Crystal; Symmetry; Functional; Lowest optical phonon at the zone centre (negative if imaginary) [cm⁻¹]
SrY2Ni4Ga2; C2/m, #12; MACE-MPA-0 (machine-learned potential); 79.98
Zr2TiRh3; Immm, #71; GGA-PBEsol; 95.38
Pt2NiAg; P4/mmm; EAM (force field); 67.88
CdHg2SSe2; Cmc21; GGA-PBEsol; 22.45
Ti3IrRh2; P4/mmm, #123; MACE-MPA-0 (machine-learned potential); 53.16
La2AsSb; P4/mmm, #123; PET-OMat-S (machine-learned potential); 61.26
MgZrRhZn; F-43m, #216; GGA-PBEsol; 105.4
Cd2ZnSeTe2; Cmc2_1, #36; PET-MAD-S 1.6+D3(BJ) (machine-learned potential); 32.75
Pt5Ge; C2/m, #12; GGA-PBEsol; 53.86
LaHfNbN3; P2_1/m, #11; GGA-PBEsol; 99.59
Mg2Sc2Ag3; R-3m, #166; GGA-PBEsol; 65.43
Fe4CoPt2Ni; P4mm, #99; GGA-PBEsol; 63.45